| Crystal | Space group | Method | Remark | Mixing enthalpy with respect to P21/c Sr₂ZnWO₆ and P21/c Ca₂ZnWO₆ [meV atom⁻¹] |
|---|---|---|---|---|
| SrCaZnWO₆ | Pc | RPBE | doubtful: it includes the strain energy of another functional's geometry | 8.415 |